First-principles data

compound & symmetry & system & functional & remark & result \\
\hline
Au2CaGe2 & I4/mmm, tetragonal & r2SCAN-relaxed structure & hybrid DFT (HSE06) & - & ⟨vF⟩ 11.1 ×10⁵ m/s \\
a-In–Ga–Zn–O with cation ratio In:Ga:Zn = 5:1:3 & - & O atom (bonded to 3 In and 1 Zn; 3.74 Å from the defect) at an O vacancy (charge 0; the missing O was bonded to 4 In; nearest metals In at 1.8 Å, In at 2.2 Å, In at 2.3 Å, In at 2.5 Å and In at 3.7 Å) & DFT (r2SCAN) & such values missed their lab check; a learned potential made the glass & electric quadrupole coupling constant C_Q of the O-17 nucleus 2.48 MHz; ηQ 0.83 \\
gas-phase dissociation SiF3(OEt) → SiF2(OEt) + F & - & - & ωB97M-V//ωB97X-D3(BJ) & not checked against measurements & BDE at 0 K 7.06 eV \\
amorphous Ta2O5 with 4.7 OH/nm² & - & reaction RuCpEt(CO)2 → Ru(C5H5)Et(CO)* + CO (RuCpEt(CO)2 = dicarbonyl(cyclopentadienyl)(ethyl)ruthenium), supercell area of 1.27 nm² & rev-vdW-DF2//r2SCAN+rVV10 & not checked against measurements; one patch of a glass that a learned potential made; the slab has a lower form & E(adsorbed products) − E(separated reactants) 1.08 eV; overall reaction energy, separated reactants to separated products 1.27 eV; gaseous product desorption energy 0.18 eV \\
diamond cubic Si & Fd-3m & interstitial Hf, charge +1, spin 3/2, about Td symmetry, nucleus: Si with 4 Si at 2.34 to 2.36 Å, 4.54 Å from the atom with the most spin, mean of 12 alike & DD-PBE0 on HSE06 geometries & - & integrated spin magnetization in the atom's Voronoi volume 0.016 electrons \\
bulk diffusion of Si in fcc Al & - & - & RPBE & the same calculation in r2SCAN missed its lab check & Q (formation + migration) 1.11 eV \\
P-doped 4H-SiC (P6₃mc, 0.781% of Si sites substituted, 3.8×10²⁰ cm⁻³) & - & ordered array of neutral impurities on quasi-cubic (k) sites, 4 nearest-neighbor C, pure host's r2SCAN lattice, local symmetry 3m, spin-orbit coupling neglected & TASK on r2SCAN geometries & the same calculation in HSE06 missed its lab check; another form is close in energy, and other methods may prefer it & calculated energy gap change due to doping, between the band edges of host character -0.026 eV \\
sliding vdW homobilayer of GaS (0° twist, initial stacking AbbA BccB, final stacking AbbA CaaC) & - & stacking notation starts at the bottom, capitals mark anions & optB86b-vdW & not checked against measurements; sensitive to the choice of valence shells & interlayer binding energy Eb 19.13 meV Å⁻²; barrier height along the sliding path 13.56 meV per unit cell; sliding energy barrier per unit area 1.213 meV Å⁻²; maximum shear stress along the interlayer sliding path 294 MPa \\
interstitial H at the interfaces of Si3N4 on both polar surfaces of Al0.25Ga0.75N & - & 1.2 Å into the Al0.25Ga0.75N from interface 1, the metal face, (0001), of Al0.25Ga0.75N against Si3N4, bonded to 1 N at charge +1, bonded to 2 Al + 1 Ga at charge -1, Fermi level at the VBM of Al0.25Ga0.75N, against H2 molecules & HISS & one site in one model; not checked against measurements & E^f (q = +1) -1.46 eV \\
amorphous Al2O3 with 7.2 OH per nm² & - & reaction Ru(tmm)(CO)3 → Ru(tmm)(CO)2* + CO (Ru(tmm)(CO)3 = tricarbonyl(trimethylenemethane)ruthenium) at a full inhibitor layer of aniline (bound by aniline + OH* → C6H6N* + H2O; 4.5 per nm²), less one molecule per cell,, 1.11 nm² cell & rev-vdW-DF2//r2SCAN+rVV10 & not checked against measurements; from a constrained structure, not a true saddle; one patch of a glass that a learned potential made; the slab has a lower form & ETS relative to the separated reactants 3.24 eV; activation barrier from the adsorbed state 3.68 eV; ΔE‡ shift of the TS level by the inhibitor (inhibited − uninhibited, best site on each) 2.37 eV \\
gaseous Se(NH2) & - & name: amidoselenium & r2SCAN-D4//ωB97X-D3(BJ) & not checked against measurements & IP_vert 8.65 eV; AIE 8.60 eV; vertical electron affinity (VEA) 0.75 eV; adiabatic electron affinity EA_ad 1.28 eV; vertical detachment energy of the anion 1.53 eV \\
fcc Cu Σ3(111)[1-10] symmetrical tilt grain boundary with Zr solute & - & 0.66 nm² per solute atom & RPBE & the same calculation in r2SCAN missed its lab check & E_seg,min (from a bulk Cu substitutional site, negative if bound) 0.03 eV \\
tetragonal Hf0.5Zr0.5O2:Ti (P42/nmc, Ti at 12.5% of cations) & - & cell and ions relaxed to zero stress, single Hf14Zr14Ti4O64 SQS cell & r2SCAN+rVV10 & not checked against measurements; the tetragonal cell is distorted, and is tetragonal only on average & calculated bandgap energy (counting any defect levels) 3.6 eV \\
monoclinic ZrO2 & - & Ba incorporated on the Zr sublattice (BaZr) & r2SCAN with HSE06 band edges & a further charge may be stable & lowest stable charge state -2 e \\
In2O3(111) (bixbyite phase, hydroxylated, 3.4 μ-OH/nm²) + 2.3 adsorbed HCl/nm² & - & cell area 1.78 nm² & r2SCAN+rVV10 & a rebuilt layer, which a real surface needn't reach; from a provisional projection & mean ICOHP for Cl-In pairs where the added Cl binds to 2 In -2.78 eV; average covalent bond order ICOBI between Cl and In for newly added Cl bonded to 2 In 0.39 \\
oxygen vacancy (V_O) in amorphous indium gallium zinc oxide with In:Ga:Zn = 2:1:2 & - & - & hybrid DFT (HSE06) & a learned potential made the glass; not checked against measurements; the RPA puts such levels lower in energy & standard deviation across samples of the thermodynamic (+2/0) transition level, each charge state at its most stable site 0.13 eV \\
polar orthorhombic (Pca21) Hf0.5Zr0.5O2 with Ti on 6.25% of the cation sites & - & (001) film at 0% biaxial strain, one quasi-random Hf15Zr15Ti2O64 cell, single domain, axis 1 the long one and 3 along the polarization as counted from fluorite & DFT (r2SCAN) & not checked against measurements & d33,eff of a clamped film along the film normal -4.98 pm/V \\
substitutional In at the Ni site 0.5 Å below the Ni/Si-terminated NiSi(111) surface & - & indexed with b < a < c & r2SCAN+rVV10 on rescaled rev-vdW-DF2 geometries & the same calculation in rev-vdW-DF2 missed its lab check on pure metals; a host atom moved far off its site & In_Ni defect formation energy with chemical potentials from gas-phase InH3 minus 3/2 H2 for In and the ferromagnetic elemental solid for Ni -1.52 eV \\
Ruddlesden-Popper phase Sr2HfO4 & - & P42/ncm, zero stress, ideal RP cell axes, a ≤ b & PBEsol on r2SCAN+rVV10 geometries & this method missed its lab check & aa component of the electronic dielectric tensor 4.09; high-frequency dielectric constant along b 4.09; ε∞ (E ∥ c) 4.09 \\
adlayer of WCp on Si-terminated tetragonal WSi2(112) & - & A = 1.66 nm² & rev-vdW-DF2 & the surface itself rearranges; at best metastable in rev-vdW-DF2; a forced packing, past saturation & work function Φ at 5.4 nm⁻² 3.30 eV; average Bader charge per adsorbate at a coverage of 5.4 nm⁻² -0.07 e \\
a-In–Ga–Zn–O with cation ratio In:Ga:Zn = 2:1:1 & - & Zn atom (bonded to 4 O; 3.88 Å from the defect) at interstitial H (charge -1; as H on metal; nearest metals Zn at 1.6 Å, Ga at 1.8 Å, In at 3.0 Å, In at 3.2 Å and Zn at 3.3 Å) & DFT (r2SCAN) & not checked against measurements; a learned potential made the glass; usually not the lowest form at this charge; without the cell's charged background, about 0.2 eV higher per unit of positive charge; with the core hole its sign may differ & initial-state zinc 1s core-electron binding energy minus its mean value in the film without defects -0.54 eV; ΔEB(Zn 1s, initial state) with respect to the same site in the defect-free cell 0.07 eV \\
C11b MoSi2(110)/Cl/C11b MoSi2(110) junction with 2.8 Cl atoms/nm² & - & stack given from the bottom upwards, close-packed rows aligned & r2SCAN + Landauer transport & this method missed its lab check on sharp joins of pure metals; an idealized interface; sensitive to the cell, as the crystal has few channels & RA product 9.46 fΩ m²; average probability of electron reflection 51.7 %; area-normalized Landauer conductance 0.05461 ×10¹⁵ S/m² \\
wurtzite GaN & P63mc, hexagonal & Ni incorporated on the Ga sublattice (NiGa), each chemical potential set to the energy per atom of the pure element & r2SCAN with HSE06 band edges & not checked against measurements & defect formation energy at mid-gap 2.86 eV; stable charge state q at midgap EF 0.00 e \\
formation of MoH2Br4 from MoBr4 and H2 by gas-phase oxidative addition & - & - & transition-state theory with Eckart tunneling on ωB97M-V//ωB97X-D3(BJ) & this method missed its lab check on rates; part of the path wasn't followed, so the barrier may be higher; needs a change of spin, so may be far slower; may be far slower at low pressure; a path in another spin may be far faster & log10 of the high-pressure-limit rate constant (cm³ molecule⁻¹ s⁻¹) for the singlet pathway at 100 °C -39.0; log10 of the high-pressure-limit rate constant (cm³ molecule⁻¹ s⁻¹) for the singlet pathway at 200 °C -33.3; log10 of the high-pressure-limit rate constant (cm³ molecule⁻¹ s⁻¹) for the singlet pathway at 300 °C -29.5; log10 of the high-pressure-limit rate constant (cm³ molecule⁻¹ s⁻¹) for the singlet pathway at 400 °C -26.9 \\